* SiO2 in P6222, at 4 GPa: non-SCC DFTB (tight binding) enthalpy relative to the P41212 structure 22.83 meV/atom
* CO2 in P3121, at 4 GPa: DFT-PBE (remark: doubtful: it includes the strain energy of another functional's geometry) enthalpy relative to the P41212 structure 83.22 meV/atom